Simulation summary

Task: estimate the SevenNet-0 (machine-learned potential) result for Ca2ZrRuO6 (space group P4/mmm) (remark: without LO-TO splitting).
Answer: highest Γ-point phonon frequency 741 cm⁻¹

Task: estimate the EAM (force field) result for Pt3CoNi8 (space group Pmmm) (remark: without LO-TO splitting).
Answer: highest Γ-point phonon frequency 286 cm⁻¹

Task: estimate the MACE-MPA-0+D3(BJ) (machine-learned potential) result for CdI2-type tin diselenide (+2% (0001) biaxial strain, out-of-plane dimension fixed) (remark: without LO-TO splitting).
Answer: highest Γ-point phonon frequency 205 cm⁻¹

Task: estimate the DFT-PBEsol result for cubic molybdenum monocarbide (remark: without LO-TO splitting).
Answer: highest Γ-point phonon frequency 404 cm⁻¹